Simulation summary

Calculations on a surface Ga atom (bonded to 3 O, and to F of the adsorbate; 0.1 Å below the adsorbate-free surface's top heavy atom; Ga-O 1.76 to 1.87 Å, Ga-adsorbate F 1.97 Å) beside reacted HF (split into F (on Ga) and H (on O)) on bare β-Ga2O3 (010) surface (adsorbed at a surface density of 0.73 × 10¹⁴ per cm²) with r2SCAN ΔSCF on r2SCAN+rVV10 geometries (remark: its lab check passed, but had no case like this; the surface is metastable, as it has a lower form; other products may be lower) yield an E_B(Ga 2p3/2) − E_B(substrate Ga 2p3/2) of 0.27 eV, an initial-state part of BE(Ga 2p3/2) − BE(substrate Ga 2p3/2) of 0.07 eV and a Ga 2p3/2 final-state shift vs. the substrate line of 0.20 eV.
With PBEsol ΔSCF on r2SCAN+rVV10 geometries, we obtain for a surface Ga atom (bonded to 3 O, and to N of the adsorbate; 1.0 Å below the adsorbate-free surface's top heavy atom) beside reacted Zr(NEtMe)4 (turned into C12H33N4Zr (with H from the slab, on Ga and O)) on am-InGaZnO4 with a surface OH concentration of 6.9 per nm² (adsorbed at a surface density of 0.43 × 10¹⁴ per cm²) (remark: its lab check passed, but had no case like this; one small patch, and a learned potential made the glass; the surface is metastable, as it has a lower form; other products may be lower) an E_B(Ga 2p3/2) − E_B(substrate Ga 2p3/2) of 0.12 eV.
With HSE06 ΔSCF on r2SCAN+rVV10 geometries, we obtain for a surface Ga atom (bonded to 3 N, and to O of the adsorbate; level with the adsorbate-free surface's top heavy atom) beside intact adsorbed HCOOH on GaN(10-10) (clean surface) (adsorbed at a surface density of 1.01 × 10¹⁴ per cm²) (remark: its lab check passed, but had no case like this; at best metastable, as a reacted form is lower) an E_B(Ga 2p3/2) − E_B(substrate Ga 2p3/2) of 0.42 eV.